clean β-Ga2O3(010) surface, Si atom (in C3H9Si; bonded to 3 C, and to O of the surface) of reacted SiHMe3 (split into C3H9Si (on O) and H (on Ga)), coverage 0.73 per nm²; r2SCAN ΔSCF on r2SCAN+rVV10 geometries (remark: its lab check passed, but had no case like this; the surface is metastable, as it has a lower form; other products may be lower); Si 2p3/2 core-level binding energy (CLBE, from the surface's pre-adsorption vacuum level, aligned to one measured peak) 106.55 eV
bare Ir(111), Si atom (in a molecule with no bond to the surface; bonded to 3 Cl and Si; one of 2 alike) of intact adsorbed Si2Cl6, coverage 0.98 per nm²; r2SCAN ΔSCF on r2SCAN+rVV10 geometries (remark: its lab check passed, but had no case like this; at best metastable, as a reacted form is lower; a charge-transfer final state, so the main line may lie higher); Si 2p3/2 core-level binding energy relative to E_F (calibrated against one experimental peak) 102.67 eV
adsorbate-free Si(111) (2×2) surface with adatoms and rest atoms, surface Si atom (bonded to 3 Si, and to C of the adsorbate; 0.1 Å above the adsorbate-free surface's top heavy atom) beside reacted CO (inserted into a surface Si-Si bond), coverage 0.65 per nm²; r2SCAN ΔSCF on r2SCAN+rVV10 geometries (remark: the real surface's full reconstruction is left out; other products may be lower); Si 2p3/2 core-level binding energy (CLBE, from the surface's pre-adsorption vacuum level, aligned to one measured peak) 104.55 eV; ΔE_B(Si 2p3/2) relative to the substrate line 0.48 eV; Si 2p3/2 CLS in the initial-state approximation, relative to the substrate peak 0.68 eV; Si 2p3/2 XPS shift due to final-state effects, measured from the substrate's own peak -0.20 eV
(101)-oriented α-cristobalite SiO2 with a single-silanol surface concentration of 4.9 × 10¹⁴ cm⁻², Si atom (in C6H18ClGaSbSi2; bonded to 3 C and Sb; one of 2 alike) of the adsorbed product of the step O-GaCl2* + Sb(SiMe3)3 → O-GaCl(Sb(SiMe3)2)* + SiMe3Cl (earlier: GaCl3 monomer binds at O-H and loses Cl as HCl), coverage 0.61 per nm²; PBEsol ΔSCF on r2SCAN+rVV10 geometries (remark: its lab check passed, but had no case like this; the product may have lower forms; less sure, as electrons probably drifted into a level that the hole pulls down); Si 2p3/2 core-level binding energy (CLBE, from the surface's pre-adsorption vacuum level, aligned to one measured peak) 105.56 eV; ΔE_B(Si 2p3/2) relative to the substrate line -2.84 eV
F-terminated monoclinic HfO2(001) (7.6 bridging F/nm²), Si atom (in SiH3; bonded to 3 H, and to O of the surface) of reacted trisilylamine (split into H6NSi2 (on Hf) and SiH3 (on O)), coverage 0.95 per nm²; PBEsol ΔSCF on r2SCAN+rVV10 geometries (remark: its lab check passed, but had no case like this; one of several forms of this termination; the surface is metastable, as it has a lower form; other products may be lower); Si 2p3/2 core-level binding energy (CLBE, from the surface's pre-adsorption vacuum level, aligned to one measured peak) 107.25 eV
clean Si0.5Ge0.5(100)-p(2×2) with buckled dimers, surface Si atom (bonded to Si and Ge, and to 2 O of the adsorbate; 0.4 Å below the adsorbate-free surface's top heavy atom) beside reacted H2O2 (split into OH (on Ge and Si) and OH (on Si)), coverage 0.82 per nm²; PBEsol ΔSCF on r2SCAN+rVV10 geometries (remark: one random arrangement of the alloy; other products may be lower); Si 2p3/2 core-level binding energy (CLBE, from the surface's pre-adsorption vacuum level, aligned to one measured peak) 105.93 eV; ΔE_B(Si 2p3/2) relative to the substrate line 1.64 eV
clean NiSi(010) (Pnma setting, b the shortest axis), surface Si atom (bonded to 4 Ni, and to N of the adsorbate; level with the adsorbate-free surface's top heavy atom) beside intact adsorbed NMe3, coverage 0.89 per nm²; r2SCAN ΔSCF on r2SCAN+rVV10 geometries (remark: its lab check passed, but had no case like this; the thin slab distorts; the surface is metastable, as it has a lower form); Si 2p3/2 core-level binding energy relative to E_F (calibrated against one experimental peak) 100.01 eV; ΔE_B(Si 2p3/2) relative to the substrate line 0.45 eV; Si 2p3/2 CLS in the initial-state approximation, relative to the substrate peak 0.42 eV; Si 2p3/2 XPS shift due to final-state effects, measured from the substrate's own peak 0.03 eV
pristine anatase TiO2(101), Si atom (bonded to H and 3 C) of intact adsorbed SiHMe3, coverage 0.86 per nm²; PBEsol ΔSCF on r2SCAN+rVV10 geometries (remark: its lab check passed, but had no case like this); Si 2p3/2 core-level binding energy (CLBE, from the surface's pre-adsorption vacuum level, aligned to one measured peak) 105.78 eV
clean β-Si3N4(10-10) surface, surface Si atom (bonded to 3 N, and to Cl of the adsorbate; 0.4 Å above the adsorbate-free surface's top heavy atom) beside reacted HCl (split into Cl (on Si) and H (on N)), coverage 0.76 per nm²; PBEsol ΔSCF on r2SCAN+rVV10 geometries (remark: its lab check passed, but had no case like this; other products may be lower); Si 2p3/2 core-level binding energy (CLBE, from the surface's pre-adsorption vacuum level, aligned to one measured peak) 107.94 eV; ΔE_B(Si 2p3/2) relative to the substrate line 0.66 eV